Compound; Case; Method; Remark; Result
polar orthorhombic (Pca21) HfO2 with La on 3.12% of the cation sites and V on 3.12% of the cation sites; stress-free, one quasi-random Hf30LaVO64 cell, single domain, axis 1 the long one and 3 along the polarization as counted from fluorite; DFT-HSE06; not checked against measurements; "piezoelectric coefficient e33 -1.61 C m⁻²; piezoelectric coefficient e31 -2.69 C m⁻²; piezoelectric coefficient e32 -1.57 C m⁻²; piezoelectric coefficient e15 -0.62 C m⁻²; piezoelectric coefficient e24 0.50 C m⁻²"
La-doped polar orthorhombic HfO2 (Pca2₁) with La on 12.5% of cation sites, compensating vacancies on 3.12% of O sites, and the dopants filling adjacent cation planes normal to b in turn; stress-free, Hf28La4O62 cell, single domain, axis 1 the long one and 3 along the polarization as counted from fluorite; DFT (LDA); not checked against measurements; "piezoelectric coefficient e33 -2.26 C m⁻²; piezoelectric coefficient e31 0.43 C m⁻²; piezoelectric coefficient e32 -1.68 C m⁻²; piezoelectric coefficient e15 0.26 C m⁻²; piezoelectric coefficient e24 0.69 C m⁻²"
polar orthorhombic (Pca21) ZrO2 with Eu on 6.25% of the cation sites and compensating vacancies on 1.56% of the O sites; stress-free, one quasi-random Zr30Eu2O63 cell, single domain, axis 1 the long one and 3 along the polarization as counted from fluorite; DFT (LDA); not checked against measurements; "piezoelectric coefficient e33 -1.14 C m⁻²; piezoelectric coefficient e31 1.05 C m⁻²; piezoelectric coefficient e32 -1.54 C m⁻²; piezoelectric coefficient e15 0.12 C m⁻²; piezoelectric coefficient e24 1.00 C m⁻²"
Al–Sc co-doped polar o-phase HfO2 (Pca2_1) with Al on 3.12% and Sc on 3.12% of cation sites, compensated by vacancies on 1.56% of O sites; stress-free, one quasi-random Hf30AlScO63 cell, single domain, axis 1 the long one and 3 along the polarization as counted from fluorite; r²SCAN+rVV10; not checked against measurements; "piezoelectric coefficient e33 -1.49 C m⁻²; piezoelectric coefficient e31 -1.34 C m⁻²; piezoelectric coefficient e32 -1.28 C m⁻²; piezoelectric coefficient e15 -0.15 C m⁻²; piezoelectric coefficient e24 0.59 C m⁻²"
polar orthorhombic (Pca21) Hf0.75Zr0.25O2 with Ti on 3.12% of the cation sites; stress-free, one quasi-random Hf23Zr8TiO64 cell, single domain, axis 1 the long one and 3 along the polarization as counted from fluorite; DFT (LDA); not checked against measurements; "piezoelectric coefficient e33 -1.57 C m⁻²; piezoelectric coefficient e31 -1.42 C m⁻²; piezoelectric coefficient e32 -1.53 C m⁻²; piezoelectric coefficient e15 -0.22 C m⁻²; piezoelectric coefficient e24 0.76 C m⁻²"
wurtzite-structure GaN containing 16.7 at.% calcium and 16.7 at.% silicon relative to total cations; (0001) film at 0% biaxial strain, one quasi-random Ga32Ca8Si8N48 cell, single domain; DFT (LDA); not checked against measurements; "piezoelectric coefficient e33 0.90 C m⁻²; piezoelectric coefficient e31 -0.49 C m⁻²; piezoelectric coefficient e15 -0.34 C m⁻²; e31,f -0.81 C m⁻²"
polar orthorhombic (Pca21) HfO2 with Se on 6.25% of the anion sites; stress-free, Hf32O60Se4 cell, single domain, axis 1 the long one and 3 along the polarization as counted from fluorite; DFT-PBEsol; not checked against measurements; "piezoelectric coefficient e33 -1.51 C m⁻²; piezoelectric coefficient e31 -1.05 C m⁻²; piezoelectric coefficient e32 -0.53 C m⁻²; piezoelectric coefficient e15 -0.09 C m⁻²; piezoelectric coefficient e24 0.45 C m⁻²"
polar orthorhombic (Pca21) ZrO2 with Nd on 6.25% of the cation sites and compensating vacancies on 1.56% of the O sites; (111) film at -2% biaxial strain, one quasi-random Zr30Nd2O63 cell, single domain, axis 1 the long one and 3 along the polarization as counted from fluorite; DFT-PBEsol; "not checked against measurements; functionals disagree widely"; piezoelectric coefficient e33 -1.67 C m⁻²
wurtzite-structure GaN containing 12.5 at.% zinc and 12.5 at.% germanium relative to total cations; stress-free, one quasi-random Ga36Zn6Ge6N48 cell, single domain; DFT (LDA); not checked against measurements; "piezoelectric coefficient e33 0.76 C m⁻²; piezoelectric coefficient e31 -0.46 C m⁻²; piezoelectric coefficient e15 -0.31 C m⁻²; e31,f -0.65 C m⁻²"
polar orthorhombic (Pca21) HfO2 with Gd on 12.5% of the cation sites and compensating vacancies on 3.12% of the O sites; (111) film at 0% biaxial strain, one quasi-random Hf28Gd4O62 cell, single domain, axis 1 the long one and 3 along the polarization as counted from fluorite; DFT-r2SCAN; not checked against measurements; "piezoelectric coefficient e33 -0.72 C m⁻²; piezoelectric coefficient e31 -0.71 C m⁻²; piezoelectric coefficient e32 -1.03 C m⁻²; piezoelectric coefficient e15 0.07 C m⁻²; piezoelectric coefficient e24 0.63 C m⁻²"
polar orthorhombic (Pca21) Hf0.5Zr0.5O2 with Sr on 3.12% of the cation sites and Ta on 6.25% of the cation sites; stress-free, one quasi-random Zr15Hf14Ta2SrO64 cell, single domain, axis 1 the long one and 3 along the polarization as counted from fluorite; DFT (LDA); not checked against measurements; "piezoelectric coefficient e33 -1.61 C m⁻²; piezoelectric coefficient e31 -1.31 C m⁻²; piezoelectric coefficient e32 -1.51 C m⁻²; piezoelectric coefficient e15 -0.14 C m⁻²; piezoelectric coefficient e24 0.79 C m⁻²"
ZrO2:(Mg,Mo) in the polar Pca2₁ phase, on 6.25% and 6.25% of cation sites respectively; stress-free, one quasi-random Zr28Mg2Mo2O64 cell, single domain, axis 1 the long one and 3 along the polarization as counted from fluorite; DFT-HSE06; not checked against measurements; "piezoelectric coefficient e33 -1.99 C m⁻²; piezoelectric coefficient e31 -3.15 C m⁻²; piezoelectric coefficient e32 -2.32 C m⁻²; piezoelectric coefficient e15 -0.46 C m⁻²; piezoelectric coefficient e24 0.54 C m⁻²"